{"compound": "Rb3Nb(O2)4", "space_group": "I-42m", "method": "DFT-r2SCAN", "C11 [GPa]": 77.1, "C12 [GPa]": 25.3, "C13 [GPa]": 15.9, "C33 [GPa]": 49.3, "C44 [GPa]": 10.9, "C66 [GPa]": 13.3}
{"compound": "Ba2SiS4", "space_group": "Pnma", "method": "r2SCAN+rVV10", "C11 [GPa]": 78.8, "C12 [GPa]": 30.4, "C13 [GPa]": 33.6, "C22 [GPa]": 85.9, "C23 [GPa]": 20.1, "C33 [GPa]": 54.8}
{"compound": "Sc5Al2Sb", "space_group": "#140", "method": "DFT-r2SCAN", "C11 [GPa]": 150, "C12 [GPa]": 20.5, "C13 [GPa]": 56.2, "C33 [GPa]": 91.5, "C44 [GPa]": 61.7, "C66 [GPa]": 46.1}
{"compound": "Ba2ScAg3Sb4", "space_group": "#115", "method": "r2SCAN+rVV10", "C11 [GPa]": 76.1, "C12 [GPa]": 36.0, "C13 [GPa]": 46.0, "C33 [GPa]": 84.0, "C44 [GPa]": 28.7, "C66 [GPa]": 18.8}